Compound	Space group	Case	Theory	Result
monoclinic ordered Zr$_{0.5}$Ti$_{0.5}$Se$_2$	No. 10	Li incorporated on the Ti sublattice (LiTi), 1/4 substitution	optB88-vdW	average DOS within approximately ±0.4 eV of the Fermi level 0.434 states/eV per atom
tetragonal Sr$_4$Zn intermetallic	No. 139	neutral native Zn interstitial (Zn$_\text{i}$), 25-atom supercell	DFT-HSE06	average DOS within approximately ±0.4 eV of the Fermi level 0.880 states/eV per atom
tetragonal vanadium nickel silicide VNi$_6$Si	No. 123	neutral vanadium on the Ni site (next to 8 Ni, 2 Si and 2 V), 32-atom supercell	DFT-r2SCAN	average DOS within approximately ±0.4 eV of the Fermi level 0.788 states/eV per atom
cubic TaCo$_2$ intermetallic	No. 227	-	OFR2	average DOS within approximately ±0.4 eV of the Fermi level 1.353 states/eV per atom; spin polarization near the Fermi level -14.39 %; maximum site-projected spin moment 0.356 μ_B
trigonal Zr$_3$Se$_2$Te$_4$	No. 164	Ta incorporated on the Zr sublattice (TaZr) (next to 6 Te), 1/12 substitution	HSE06+D3(BJ)	average DOS within approximately ±0.4 eV of the Fermi level 0.242 states/eV per atom
trigonal HfTaSi$_2$C$_4$	No. 156	-	DFT-r2SCAN	average DOS within approximately ±0.4 eV of the Fermi level 0.245 states/eV per atom
InAl3B4As8	Cm	-	PBEsol+D3(BJ)	average DOS within approximately ±0.4 eV of the Fermi level 0.087 states/eV per atom
monoclinic MgPd$_7$Sb$_2$As$_2$	No. 12	Pb incorporated on the As sublattice (PbAs), 1/8 substitution	DFT-HSE06	average DOS within approximately ±0.4 eV of the Fermi level 0.361 states/eV per atom
orthorhombic BaHg$_2$ intermetallic	No. 74	Zn incorporated on the Hg sublattice (ZnHg), 1/16 substitution	DFT (LDA)	average DOS within approximately ±0.4 eV of the Fermi level 0.644 states/eV per atom
orthorhombic HfZrBi intermetallic	No. 62	-	BLYP	average DOS within approximately ±0.4 eV of the Fermi level 0.797 states/eV per atom
tetragonal iron disilicide	-	Na incorporated on the Fe sublattice (NaFe), 25% Na-doped	DFT-HSE06	average DOS within approximately ±0.4 eV of the Fermi level 0.127 states/eV per atom; spin polarization near the Fermi level 96.61 %; cell spin magnetic moment 2.995 μ_B; maximum site-projected spin moment 1.450 μ_B
hexagonal SrRh$_6$Ge$_3$Si	No. 187	neutral Ge on the Rh site (GeRh) (12-fold site), 33-atom supercell	DFT-HSE06	average DOS within approximately ±0.4 eV of the Fermi level 0.290 states/eV per atom
TaPt2S2Se4	P3m1	neutral Ta-on-Pt antisite (next to 3 S and 3 Se), 36-atom cell	DFT (LDA)	average DOS within approximately ±0.4 eV of the Fermi level 0.388 states/eV per atom
tetragonal RuIr$_3$ intermetallic	No. 139	-	DFT-r2SCAN	average DOS within approximately ±0.4 eV of the Fermi level 0.853 states/eV per atom
orthorhombic tantalum vanadium silicide Ta$_5$V$_5$Si$_6$	No. 38	-	DFT-HSE06	average DOS within approximately ±0.4 eV of the Fermi level 0.457 states/eV per atom
KSrNb2O6	Cmmm	B substituting for O (site 2 of 2), 1 in 18	HSEsol	average DOS within approximately ±0.4 eV of the Fermi level 0.082 states/eV per atom